Calculated properties

Crystal & Symmetry & Functional & Result \\
\hline
β-tridymite SiO2 & P63/mmc & r²SCAN & mean Bader effective charge Q$_B$ of Si 3.38 e; mean Bader effective charge Q$_B$ of O -1.69 e \\
Au$_6$Ag$_5$Mg & Cmmm & r²SCAN & mean Bader effective charge Q$_B$ of Mg 1.64 e; mean Bader effective charge Q$_B$ of Ag 0.15 e; mean Bader effective charge Q$_B$ of Au -0.40 e \\